DFT results

compound & case & functional & remark & result \\
\hline
trisilylamine adsorbed on bare Mo(110) & adsorbed without dissociation, 0.89/nm² & rev-vdW-DF2 & the same calculation in r2SCAN+rVV10 missed its lab check; partly dissociated, with a bond stretched by over 18%; at best metastable, as a reacted form is lower in r2SCAN+rVV10 & energy of adsorption, negative when adsorption is favorable -5.41 eV \\
AlH$_2$(N(CH$_3$)$_2$) adsorbed on Al/Co-terminated CoAl(110) & - & rev-vdW-DF2 & this method missed its lab check & E$_{ad}$ (negative = bound) -3.55 eV; ΔE$_{form}$ (ref. Al(s), CH$_4$(g), NH$_3$(g), H$_2$(g)) -1.18 eV \\
imidazole adsorbed on amorphous SiO2 with 4.1 F per nm² & adsorbed without dissociation, 0.69/nm² & r2SCAN+rVV10 & not checked against measurements; distant slab atoms move, so it may depend on the cell's size; one small patch, and a learned potential made the glass; the surface is metastable, as it has a lower form & energy of adsorption, negative when adsorption is favorable -1.17 eV \\
AlMeCl2 adsorbed on β-Si3N4(0001) with 6.0 NH2 and 6.0 NH per nm² & adsorbed without dissociation, 0.67/nm² & r2SCAN+rVV10 & not checked against measurements; counts from the monomer, though the vapour can be largely dimers & energy of adsorption, negative when adsorption is favorable -2.08 eV \\